Simulation summary

## N2H4 adsorbed on (110)-oriented Mo precovered with ethylbenzene at 1.7 × 10¹⁴ molecules/cm², 1.75 nm² cell, PhEt: ethylbenzene
r²SCAN+rVV10//rev-vdW-DF2 results
remark: the same calculation in rev-vdW-DF2 missed its lab check on clean surfaces; the search may have missed a lower arrangement of the layer; the clean surface's cell may differ in width
change in adsorption energy from the clean surface (positive if weaker): 0.51 eV

## CH3CH(CH3)OH on Ru(0001) in the presence of preadsorbed EtCp (1.9 ligands/nm²), 1.59 nm² cell
rev-vdW-DF2 results
remark: this method missed its lab check on clean surfaces; the clean surface's cell may differ in width
change in adsorption energy from the clean surface (positive if weaker): 0.13 eV

## Cu(acac)2 adsorbed on Al-terminated θ-CuAl2(001) precovered with 1.6 acac per nm², 1.83 nm² cell, acac: acetylacetonate
r²SCAN+rVV10//rev-vdW-DF2 results
remark: the same calculation in rev-vdW-DF2 missed its lab check on clean surfaces; the surface itself rearranges; the layer rearranges into a higher form than its reference, and a lower one may exist; it may split as it lands; a bond is so stretched that an adsorbate may be little more than its pieces
change in adsorption energy from the clean surface (positive if weaker): 0.31 eV

## CH3C(O)CHC(CH2)O adsorbed on Rh(111) precovered with 15.9 Si per nm², 1.57 nm² cell
r²SCAN+rVV10//rev-vdW-DF2 results
remark: the same calculation in rev-vdW-DF2 missed its lab check on clean surfaces; the slab's lower magnetic state isn't used; the clean surface's cell may differ in width
change in adsorption energy from the clean surface (positive if weaker): -0.17 eV

## N2H4(ad) on an Ir(111) slab preloaded with 3.1 acac ligands per nm², 1.61 nm² cell, acac: acetylacetonate
r²SCAN+rVV10//rev-vdW-DF2 results
remark: the same calculation in rev-vdW-DF2 missed its lab check on clean surfaces; the layer rearranges into a higher form than its reference, and a lower one may exist; the layer has a lower arrangement that the search missed; the search may have missed a lower arrangement of the layer; the clean surface's cell may differ in width
change in adsorption energy from the clean surface (positive if weaker): 0.13 eV